Calculated properties

| compound | functional | maximum directional lattice thermal conductivity κ_lat at T = 300 K (BTE with HSE06 force constants) [W m⁻¹ K⁻¹] |
|---|---|---|
| scheelite praseodymium vanadate | DFT-HSE06 | 6.23 |